Calculated properties

Calculations on BiLuO3 in P3m1 with PBE+D3 yield an elastic constant C13 of 99.19 GPa, an elastic constant C33 of 152.0 GPa, an elastic constant C44 of 57.86 GPa, a Poisson's ratio (Hill average) of 0.407, a longitudinal speed of sound in a polycrystal of 4.054 km/s and a transverse speed of sound in a polycrystal of 1.606 km/s. With DFT-PBEsol, we obtain for cubic SrTiO3 in Pm-3m (+1.5% uniaxial strain along [111]) (remark: doubtful) a lowest optical phonon at the zone centre (negative if imaginary) of -114.4 cm⁻¹. Calculations on sarcopside-type Ni₃P₂O₈ (ε_[010] = +2%, uniaxial) with DFT-PBEsol (remark: doubtful) yield a mean electron mass of 3.21 electron masses. With SevenNet-l3i5 (machine-learned potential), we obtain for InGa₅As₅Sb in P3m1, trigonal (under biaxial strain of +2.4% in the (0001) plane) an energy relative to the unstrained cell of 8.641 meV/atom and a mean in-plane stress, positive in tension of 2.135 GPa.